Compound, Space group, System, Functional, Remark, E_form [eV]
Li4Ca3Si2N6, C2/m, "neutral Ca vacancy (12-fold site), 30-atom cell, from the pure elements", MACE-MPA-0 (machine-learned potential), -, 3.56
orthorhombic Ru3Rh2CoAl6, No. 71, "neutral Rh vacancy, vs. pure elements, 24 atoms/cell", MS0, doubtful: it includes the strain energy of another functional's geometry, 3.48
Ge7Si5, Pm, "neutral Ge vacancy (site 5 of 7), 24-atom cell, Ge-rich", DFT (PBEsol), -, 2.72
cubic MgPd2Ga, No. 225, "neutral Pd-on-Mg antisite defect, vs. pure elements, 32 atoms/cell", DFT (r2SCAN), -, 0.82
tetragonal Ca2AlO4, No. 139, "neutral Al vacancy, vs. pure elements, 35 atoms/cell", MACE-MPA-0 (machine-learned potential), -, 11.21
monoclinic W3MoS7Se, No. 6, "neutral W self-interstitial, vs. pure elements, 24 atoms/cell", MACE-MPA-0 (machine-learned potential), doubtful: it includes the strain energy of another functional's geometry, 2.75
orthorhombic LaYAuSi3, No. 69, "neutral Si-on-Au antisite defect, vs. pure elements, 24 atoms/cell", PET-MAD-S 1.6 (machine-learned potential), -, 1.35
rhombohedral NaZnSeH, No. 166, "neutral Se vacancy, vs. pure elements, 32 atoms/cell", vdW-DF, doubtful: it includes the strain energy of another functional's geometry, 3.12
tetragonal Co5Ni4, No. 139, "neutral Co vacancy (next to 6 Co and 6 Ni), 27-atom cell, Co-rich growth conditions", DFT (r2SCAN), -, 1.82
tetragonal ordered Hf0.5Ti1.5Pd, No. 99, "neutral Hf-on-Ti antisite defect (site 1 of 3), vs. pure elements, 24 atoms/cell", PET-MAD-S 1.6 (machine-learned potential), -, 0.10
Cs2IrF6, Fm-3m, "neutral F interstitial, 36-atom cell, from the pure elements", DFT (PBEsol), -, -0.10
α-Y2Si2O7, P-1, "neutral O vacancy (site 4 of 14), 44-atom cell, from the pure elements", r2SCAN+rVV10, doubtful: it includes the strain energy of another functional's geometry, 6.36
monoclinic In3GaAl2As6, No. 8, "neutral Al-on-As antisite defect (next to 1 Al and 3 In), vs. pure elements, 36 atoms/cell", DFT (PBEsol), -, 2.70
orthorhombic Mg2AgF5, No. 63, "neutral F vacancy (site 3 of 3), vs. pure elements, 48 atoms/cell", DFT (r2SCAN), -, 5.32
monoclinic ordered Mg0.8Cd0.2Te, No. 8, "neutral Mg vacancy (site 3 of 4), vs. pure elements, 30 atoms/cell", MACE-MPA-0+D3(BJ) (machine-learned potential), -, 2.93
tetragonal Ni9Zn2Sb, No. 123, "neutral Sb vacancy, vs. pure elements, 48 atoms/cell", DFT (PBEsol), -, 3.02
MgCdZnO3, P2/m, "neutral Mg-on-Zn antisite (site 1 of 2), 24-atom cell, from the pure elements", DFT (PBEsol), -, -2.77
monoclinic Sc2Pt2Ga3Al, No. 8, "neutral Sc vacancy (next to 3 Al, 7 Ga and 3 Pt), vs. pure elements, 32 atoms/cell", r2SCAN+SOC, doubtful: it includes the strain energy of another functional's geometry, 3.39
trigonal Pd2AuTe6, No. 162, "neutral Pd-on-Te antisite defect, vs. pure elements, 27 atoms/cell", PET-OMAD-S (machine-learned potential), -, 0.32
CrAl, Pnma, "neutral Cr vacancy (next to 8 Al and 6 Cr), 32-atom cell, Al-rich", DFT (r2SCAN), doubtful: it includes the strain energy of another functional's geometry, -2.87
tetragonal Nb3Ni2, No. 139, "neutral Nb vacancy (14-fold site), 25-atom cell, Nb-rich growth conditions", hybrid DFT (HSE06), doubtful: it includes the strain energy of another functional's geometry, 2.97
tetragonal Mg2FeRh4Ge, No. 123, "neutral Fe-on-Mg antisite defect (site 2 of 2), vs. pure elements, 32 atoms/cell", r2SCAN+rVV10, -, 0.59
tetragonal Pd5Se8, No. 119, "neutral Pd vacancy (6-fold site), 26-atom cell, Pd-rich growth conditions", DFT (PBEsol), doubtful: it relaxed to a cell whose proportions differ from the given one's by over 8%, 1.91
Ir3Al4, R-3m, "neutral Al-on-Ir antisite (11-fold site), 28-atom cell, Al-rich", DFT (r2SCAN), -, -1.17
orthorhombic Y2Ir4RhB4, No. 69, "neutral Rh-on-Ir antisite defect (site 1 of 2), vs. pure elements, 33 atoms/cell", DFT (PBEsol), -, -0.13
MnS2 (manganese disulphide), -, "neutral S vacancy in a sheet, 36-atom cell, Mn-rich growth conditions", mBEEF, doubtful: it includes the strain energy of another functional's geometry, 0.05
SrMg6Zn4, P-6m2, "neutral Zn vacancy (9-fold site), 33-atom cell, from the pure elements", hybrid DFT (HSE06), doubtful: it includes the strain energy of another functional's geometry, 0.63
monoclinic InGa2P3, No. 3, "neutral Ga vacancy (site 3 of 3), vs. pure elements, 24 atoms/cell", PET-OMat-S (machine-learned potential), -, 4.14
cubic CuSn2S4, No. 227, "neutral S vacancy, vs. pure elements, 28 atoms/cell", DFT (PBEsol), -, 1.07
ZrIn3, I4/mmm, "neutral In vacancy (site 1 of 2), 36-atom cell, In-rich", DFT (r2SCAN), -, 1.80
tetragonal Pt2PdAl, No. 127, "neutral Pd vacancy, vs. pure elements, 32 atoms/cell", DFT (PBEsol), -, 1.59
tetragonal BaAlSiF, No. 129, "neutral Ba vacancy, vs. pure elements, 32 atoms/cell", rVV10, doubtful: it includes the strain energy of another functional's geometry, 4.65